1. Ba2OTe in P4/nmm: r²SCAN crystal density 5.37 g/cm3, formation energy with respect to competing phases -46 meV/atom, cohesive energy 4.78 eV/atom